Computed values

Calculations on LiZnSiPN4 (Pc) with r2SCAN+rVV10 yield a density of 4.00 g/cm³, an energy above competing phases of -6 meV/atom and a cohesive energy of 4.88 eV/atom. Calculations on YB7O12 (P-3) with DFT (r2SCAN) (remark: without LO-TO splitting) yield a highest zone-center phonon frequency of 1583 cm⁻¹. With r2SCAN+rVV10, we obtain for KVO2F2 (P2_1/m) a density of 3.05 g/cm³, an energy above competing phases of 16 meV/atom and a cohesive energy of 5.09 eV/atom. Calculations on NaSnTe (P-3m1) with HSE06 with spin-orbit coupling yield a band gap by HSE06 with spin-orbit coupling of 0.25 eV and a topological band gap by HSE06 of 0.25 eV. With DFT (r2SCAN), we obtain for Li3GaAl2O6 (Pna21) a net magnetic moment of 0.00 μB per atom. With DFT (r2SCAN), we obtain for KP2N3F2 (Pmn21) a density of 2.84 g/cm³, an energy above competing phases of 8 meV/atom and a cohesive energy of 4.47 eV/atom. With isotropic Eliashberg theory in PBEsol, we obtain for BaIrP (P2_13) a superconducting temperature by isotropic Eliashberg theory of 0.0 K. Calculations on LiBaHfO2N (Cmcm) with r2SCAN+rVV10 yield a net magnetic moment of 0.00 μB per atom. With DFT (PBEsol), we obtain for BiRhS (Pca21) (temperature: 300) a lattice thermal conductivity in its best direction at 300 K by the Boltzmann equation in PBEsol of 17.54 W/(m K), a lattice thermal conductivity in PBEsol at 300 K in the worst direction of 15.79 W/(m K), a ratio of the lattice thermal conductivity in PBEsol at 300 K in the best direction to that in the worst of 1.1, a mean lattice thermal conductivity with one isotope of each element at 300 K by the Boltzmann equation in PBEsol of 16.65 W/(m K), a mean width of the phonons, as a share of their frequency, at 300 K by the Boltzmann equation in PBEsol of 0.5 % and a free path beyond which half of the heat is carried at 300 K by the Boltzmann equation in PBEsol of 218.2 nm. Calculations on LaMgPd2 (Fm-3m) with r2SCAN+rVV10 yield a density of 7.49 g/cm³, an energy above competing phases of 129 meV/atom, a cohesive energy of 4.36 eV/atom and a states at Fermi level of 0.53 per eV per atom. Calculations on Li2IrTlH6 (P-31m) with r2SCAN+rVV10 yield a formation energy of -0.28 eV per atom. With DFT (PBEsol), we obtain for Mo2ReAl2Si4 (C222) a volume of 13.6 Å³ per atom.